Crystal, Case, Method, Remark, "EB(O 1s) − ⟨EB(O 1s, defect-free film)⟩ [eV]"
amorphous oxide with a metal composition of In:Ga:Zn = 1:2:1, "O atom (of a hydroxyl; neighbours Ga at 1.90 Å (which has 4 O), Ga at 1.95 Å (5 O); H at 0.967 Å; 0.97 Å from the defect) at interstitial H (charge +1; as a hydroxyl; nearest metals Ga at 2.4 Å, Ga at 2.5 Å, Zn at 2.9 Å, In at 3.1 Å and Ga at 3.2 Å)", LAK ΔSCF on r2SCAN geometries, "a learned potential made the glass; without the cell's charged background, about 0.2 eV higher per unit of positive charge", 2.33